DFT results

When 2H-phase WS$_2$ (P63/mmc) with 1% Cl-for-S substitution (dopant concentration 3.7×10²⁰ cm⁻³) (bulk layered host, neutral dopants in periodic supercell geometry, lattice held at undoped r2SCAN+rVV10 values, site sym. m, w/o SOC) is calculated with TASK on r2SCAN+rVV10 geometries (remark: not checked against measurements; another form is close in energy, and other methods may prefer it), the energy of the conduction valley at 0.25 of the way from K to H relative to the band edge (undoped host) is 0.022 eV and the change on doping in the energy of the conduction valley at 0.25 of the way from K to H relative to the band edge is 0.037 eV.

We ran r2SCAN molecular dynamics on the recoil ejection of F from the surface of F-modified TiN(100) (N → 3 F, 1.4 per nm²), initially bare (individual trajectory of fluorine recoiling perpendicularly outward from 2.01 Å below the slab's highest atom, initial kinetic energy 9.946 eV, 5 F–Ti bonds to the surface, 0 K, 0.71 nm² cell) and found that its force pulling the F back (at 50.36 fs) is 1.00 eV/Å, its force pulling the F back (at 60.09 fs) is 0.53 eV/Å and its force pulling the F back (at 72.62 fs) is 0.27 eV/Å.

We ran HSE06 ΔSCF on a Hf atom (bonded to 6 O at 2.02 to 2.34 Å; 2.1 Å from the defect's centre; 6.3 Å into the orthorhombic Hf0.5Zr0.5O2 from the interface) at an O vacancy (charge -2; 5.9 Å into the orthorhombic Hf0.5Zr0.5O2 from the interface) in a stack of orthorhombic Hf$_{0.5}$Zr$_{0.5}$O$_2$(100)/amorphous SiO$_2$ stack (remark: atoms' shifts narrowly missed their lab check; one small model of the interface; the alloy is an ordered stand-in; the frozen core made Hf's shifts 21% too large in test molecules) and found that its core-level Hf 4f binding-energy shift (relative to the same atom without the defect) is -1.16 eV.

We ran harmonic transition-state theory on RPBE//rev-vdW-DF2 on the reaction SiCl3F* → SiCl2F* + Cl* on Si-terminated ZrSi2(021) (axes c < a < b) (remark: DFT didn't follow the whole path; the reactant is unbound in this method, so this means little) and found that its log10 of the forward rate constant in s⁻¹ (200 °C) is 5.5, its log10 of the forward rate constant in s⁻¹ (300 °C) is 6.7 and its log10 of the forward rate constant in s⁻¹ (400 °C) is 7.5.

We ran r2SCAN ΔSCF on r2SCAN+rVV10 geometries on a surface Cl atom (bonded to Si of the adsorbate; 2.4 Å above the adsorbate-free surface's top heavy atom) beside reacted trisilylamine (split into ClH8NSi3 (with Cl from the slab, with no bond to the surface) and H (on Ge)) on (2×1)-reconstructed Si$_{0.5}$Ge$_{0.5}$(100) with each dimer atom capped by a single Cl (surface coverage 0.82 nm⁻²) (remark: its lab check passed, but had no case like this; one random arrangement of the alloy; other products may be lower) and found that its core-level Cl 2p3/2 binding energy (from the vacuum level of the adsorbate-free surface, calibrated to one measured line) is 204.99 eV.

We ran HISS on H_i near the HfO$_2$/GaAs(110) interface (1.7 Å into the amorphous HfO2 from interface 2, the lower (110) face of GaAs against HfO2, bonded to 1 O at charge +1, bonded to 1 Ga + 1 Hf at charge -1, Fermi level at the VBM of GaAs, against H2 molecules) (remark: one site in one model; not checked against measurements) and found that its formation energy (charge +1) is -0.80 eV.

When an O atom (bonded to 3 Ga and 1 Zn; 2.62 Å from the defect) (the higher in coupling of 2 such) at an O vacancy holding two H (charge 0; as two H on metals; the missing O was bonded to 2 Ga and 1 Zn; nearest metals Ga at 1.7 Å, Ga at 1.9 Å, Zn at 2.0 Å, Zn at 3.0 Å and Ga at 3.1 Å) in a-Ga-Zn-O (cation ratio Ga:Zn = 2:1) is calculated with HSE06 on r2SCAN geometries (remark: such values missed their lab check; a learned potential made the glass), the quadrupole coupling C_Q of ¹⁷O is 3.50 MHz.

When an N atom (in C6H18N3Sn; bonded to 2 C and Sn; one of 3 alike) of the adsorbed product of the step O-H* + Sn(NMe2)4 → O-Sn(NMe2)3* + HNMe2 on Si(100)-(2×1), with one OH and one H on each dimer, and every OH on the same side of the row (coverage 0.85 per nm²) is calculated with r2SCAN+rVV10 (remark: the surface is metastable, as it has a lower form; the product may have lower forms), the bond length N-C is 1.45 Å, the bond length N-Sn is 2.00 Å and the height above the adsorbate-free surface's top heavy atom is 2.5 Å.

We ran r2SCAN with semicore states on an O atom (bonded to 2 In and 2 Zn at 1.90 to 2.18 Å) in a-In-Zn-O (cation ratio In:Zn = 1:5) (pristine structure from quench run 5) (remark: such values missed their lab check; a learned potential made the glass) and found that its quadrupole coupling C_Q of ¹⁷O is -2.54 MHz.

We ran rev-vdW-DF2 + harmonic transition-state theory on inward diffusion of N at the Ru(10-10) surface (the most weakly bound atom of an adsorbed layer of 4.3 N atoms/nm² (3 per cell), with the others left on the surface, from its most stable site on the surface to that up to 2.15 Å deep) (remark: not checked against measurements) and found that its log10 of the rate constant in s⁻¹ (200 °C) is -3.9, its log10 of the rate constant in s⁻¹ (300 °C) is -1.0 and its log10 of the rate constant in s⁻¹ (400 °C) is 1.1.

When randomly located oxygen interstitial defects (O_i) in CoSi (space group No. 198) (3.1 per 100 host sites, ferromagnetic initial configuration, static lattice, directionally averaged) is calculated with r2SCAN + Kubo-Greenwood on PBEsol geometries (remark: not checked against measurements; unreliable and perhaps mostly an artifact, as the method gives even the perfect crystal a sizable resistivity; the host has few or slow carriers, so it may be off severalfold; this functional tends to overestimate metals' moments), the residual resistivity of one spin channel alone (spin parallel to the starting moments) is 1100 μΩ cm and the residual resistivity of one spin channel alone (spin antiparallel to the starting moments) is 1300 μΩ cm.

We ran DD-PBE0 on HSE06 geometries on Si at the Hf position adjacent to Zr at the Hf position in HfO$_2$ (space group No. 29) (q = +1, S = 1/2, approximately C1 symmetry) (remark: the electron may be partly the host's own) and found that its net spin on all the Hf atoms is -0.01 electrons, its net spin on all the O atoms is 1.02 electrons, its net spin on all the Si atoms is -0.01 electrons and its net spin on all the Zr atoms is 0.00 electrons.

When wurtzite CdSe (P6₃mc) containing 1.1×10²¹ cm⁻³ of Al on the Cd site (6.25% substitution) (periodic impurity array (q = 0), undoped r2SCAN+rVV10 latt. params., w/o SOC) is calculated with TASK on r2SCAN geometries (remark: not checked against measurements), the Fermi level above the conduction band edge (undoped host with as many electrons in jellium) is 1.375 eV.

When one impact of a neutral 5 eV O atom on rearranged form of amorphous SiO2 with F (incident along the normal, aimed at a point 0.1 Å from the highest Si atom, on a line that passes 0.89 Å from F 0.8 Å above the top and 0.10 Å from Si 0.4 Å below the top, slab at 0 K, depths below the host's highest atom, negative above it) is calculated with r2SCAN molecular dynamics (remark: the total energy wasn't well conserved; one trajectory, not a mean; a learned potential made the glass), the gain in potential energy (at 66.5 fs) is 3.33 eV, the gain in potential energy (at 92.8 fs) is 1.64 eV, the gain in potential energy (at 118.5 fs) is 2.29 eV, the gain in potential energy (at 156.3 fs) is 2.17 eV and the gain in potential energy (at 198.7 fs) is 1.98 eV.

We ran ωB97M-V/C-PCM//B3LYP-D4 on the aqueous cleavage of the Hf-N bond of HfF3-NH2 (a cluster model of the oxidised surface of a nitride of Hf) by F⁻ (3 further explicit waters, etchant at 1 mol/L, a path on which the metal first binds the new group) (remark: this method missed its lab check; the metal has fewer neighbors than in many solids, so may react far more easily than its film; the metal may hold too few waters; ωB97M-V's barriers on metals are below measured ones) and found that its Gibbs energy barrier at 25 °C (largest rise from the reactants or any minimum reached first) is 50.1 kJ/mol and its log10 of the Eyring rate per bond in s⁻¹ (25 °C, 1 mol/L of etchant) is 4.0.

We ran r2SCAN ΔSCF on r2SCAN+rVV10 geometries on a C atom (in C12H27HfO3; bonded to O and 3 C; one of 3 alike) of reacted Hf(OtBu)4 (split into C12H27HfO3 (on O) and C4H9O (on Mo)) on Mo(110), with half a layer of O in threefold hollows (2×1) (coverage 0.55 per nm²) (remark: its lab check passed, but had no case like this; other products may be lower) and found that its core-level C 1s binding energy (from the Fermi level, calibrated to one measured line) is 286.31 eV.